Calculations on the reaction Y-O + HCl → Y-Cl + H-O of one molecule with one Y-O bond in a-Y₂O₃ (at one 2.19 Å bond picked for a low transition state, with the attacked Y bonded to 6 O, and the leaving O to 3 Y at angles of 113° and 124° to the bond, before the molecule comes) with r2SCAN+rVV10 (remark: a learned potential made the glass) yield a net atomic charge on the attacked Y (Bader) of 2.19 e and an atoms-in-molecules (AIM) net charge of the leaving oxygen of -1.46 e.